Simulation summary

PBEsol+DMFT run on A15 Cr3Ge finished: maximum dynamically screened moment of a d shell in the paramagnetic state = 0.190 μB, maximum short-time (τ = 0) d-shell moment = 1.960 μB
PBEsol+DMFT run on Pt3Co7Fe4 [P4mm] finished: maximum dynamically screened moment of a d shell in the paramagnetic state = 2.339 μB, maximum short-time (τ = 0) d-shell moment = 2.638 μB
PBEsol+DMFT run on TiLaP2O8 [C2], nitrogen-for-oxygen substitution (site 4 of 4), 1 in 32 finished: maximum dynamically screened moment of a d shell in the paramagnetic state = 0.986 μB, maximum short-time (τ = 0) d-shell moment = 1.337 μB
PBEsol+DMFT run on Cr2MgTe4 [I41/amd], zinc-for-chromium substitution, 1 in 8 finished: maximum dynamically screened moment of a d shell in the paramagnetic state = 3.360 μB, maximum short-time (τ = 0) d-shell moment = 3.561 μB
PBEsol+DMFT run on CuNiBa6 [P-31c], zinc-for-nickel substitution, 1 in 4 finished: maximum dynamically screened moment of a d shell in the paramagnetic state = 0.010 μB, maximum short-time (τ = 0) d-shell moment = 0.798 μB
PBEsol+DMFT run on TaMo6 [R-3] finished: maximum dynamically screened moment of a d shell in the paramagnetic state = 0.000 μB, maximum short-time (τ = 0) d-shell moment = 1.747 μB, mass enhancement factor = 1.088
PBEsol+DMFT run on RhLuLiSb [Imm2] finished: maximum dynamically screened moment of a d shell in the paramagnetic state = 0.008 μB, maximum short-time (τ = 0) d-shell moment = 1.134 μB
PBEsol+DMFT run on NiCoV2Si2 [P-4m2], neutral cobalt-on-vanadium antisite, 24-atom cell finished: maximum dynamically screened moment of a d shell in the paramagnetic state = 1.516 μB, maximum short-time (τ = 0) d-shell moment = 1.865 μB
PBEsol+DMFT run on Mn3Hf2Ge [P63/mmc] finished: maximum dynamically screened moment of a d shell in the paramagnetic state = 0.798 μB, maximum short-time (τ = 0) d-shell moment = 2.137 μB, mass enhancement factor = 1.878
PBEsol+DMFT run on Mn2CrSrF8 [Cmmm], (100) surface plane, 7.0 Å film (remark: not the ground state) finished: maximum dynamically screened moment of a d shell in the paramagnetic state = 4.925 μB, maximum short-time (τ = 0) d-shell moment = 4.933 μB
PBEsol+DMFT run on Ru2TbP2 [I4/mmm] finished: maximum dynamically screened moment of a d shell in the paramagnetic state = 0.055 μB, maximum short-time (τ = 0) d-shell moment = 1.439 μB, mass enhancement factor = 1.073
PBEsol+DMFT run on ordered Rb0.5K0.5AgTe [P-3m1], cobalt-for-silver substitution, 1 in 8 finished: maximum dynamically screened moment of a d shell in the paramagnetic state = 1.938 μB, maximum short-time (τ = 0) d-shell moment = 1.979 μB
PBEsol+DMFT run on CoTi [Pm-3m], tungsten-for-cobalt substitution, 1 in 16 finished: maximum dynamically screened moment of a d shell in the paramagnetic state = 0.499 μB, maximum short-time (τ = 0) d-shell moment = 1.622 μB
PBEsol+DMFT run on Al4Ga4Fe4Sc [I4/mmm], neutral iron-on-gallium antisite, 26-atom cell finished: maximum dynamically screened moment of a d shell in the paramagnetic state = 2.151 μB, maximum short-time (τ = 0) d-shell moment = 2.515 μB
PBEsol+DMFT run on TiWO3 [C2/m], (001) surface, 13.3 Å film finished: maximum dynamically screened moment of a d shell in the paramagnetic state = 0.674 μB, maximum short-time (τ = 0) d-shell moment = 1.473 μB, mass enhancement factor = 1.673
PBEsol+DMFT run on Co3Ru [P-6m2], (11-20) surface plane, 3.8 Å film finished: maximum dynamically screened moment of a d shell in the paramagnetic state = 1.383 μB, maximum short-time (τ = 0) d-shell moment = 1.798 μB, mass enhancement factor = 3.042
PBEsol+DMFT run on K2TiFeO6 [P4mm] finished: maximum dynamically screened moment of a d shell in the paramagnetic state = 2.644 μB, maximum short-time (τ = 0) d-shell moment = 2.968 μB
PBEsol+DMFT run on AlPt2Cr [P4/mmm] finished: maximum dynamically screened moment of a d shell in the paramagnetic state = 3.960 μB, maximum short-time (τ = 0) d-shell moment = 4.103 μB
PBEsol+DMFT run on Cr4W3V [P4/mmm], (110) surface plane, 4.2 Å film finished: maximum dynamically screened moment of a d shell in the paramagnetic state = 0.467 μB, maximum short-time (τ = 0) d-shell moment = 2.065 μB, mass enhancement factor = 1.301
PBEsol+DMFT run on rhombohedral molybdenum diboride finished: maximum dynamically screened moment of a d shell in the paramagnetic state = 0.060 μB, maximum short-time (τ = 0) d-shell moment = 1.720 μB
PBEsol+DMFT run on Al7Ti [Fm-3m], neutral titanium-on-aluminum antisite (next to 10 Al and 2 Ti), 32-atom cell finished: maximum dynamically screened moment of a d shell in the paramagnetic state = 0.189 μB, maximum short-time (τ = 0) d-shell moment = 1.693 μB
PBEsol+DMFT run on CuPdAsO [P4/nmm], neutral palladium vacancy, 32-atom cell finished: maximum dynamically screened moment of a d shell in the paramagnetic state = 0.391 μB, maximum short-time (τ = 0) d-shell moment = 0.846 μB
PBEsol+DMFT run on AlAg2Mn2S6, (010) surface slab, about 10 Å thick (on the ordered crystal's own axes), with Se for the outermost S finished: maximum dynamically screened moment of a d shell in the paramagnetic state = 3.727 μB, maximum short-time (τ = 0) d-shell moment = 3.893 μB
PBEsol+DMFT run on Al5Mn2V [I4/mmm] finished: maximum dynamically screened moment of a d shell in the paramagnetic state = 2.120 μB, maximum short-time (τ = 0) d-shell moment = 2.663 μB